Calculations on the band of the Si-O stretch of OH bonded to Si (mixed with the bend of OH bonded to Si; motion of the slab's own bonds; 8 modes per cell) at the reacting site after the step O-MoOCl3* + H2O → O-MoOCl2(OH)* + HCl (earlier: MoOCl4 binds at O-H and loses Cl as HCl) on α-cristobalite SiO2(101) surface with 4.9 single silanol groups per nm² (1.6 nm² supercell) with r2SCAN+rVV10 (remark: such values missed their lab check in r2SCAN+rVV10; the product may have lower forms) yield a minimum harmonic wavenumber among the band's modes of 882 cm⁻¹, a harmonic wavenumber of the highest mode in the band of 960 cm⁻¹, a harmonic IR band position for out-of-plane polarization of 918 cm⁻¹ and an IR frequency in the harmonic approximation, with the E-field along the surface of 908 cm⁻¹.